{"formula": "monoclinic Pt3PdLa4Si4", "sg": "C2", "xc": "BEEF-vdW", "remark": "doubtful: it includes the strain energy of another functional's geometry", "energy of mixing from LaPdSi and LaPtSi in the I41md structure [meV/atom]": -1.630}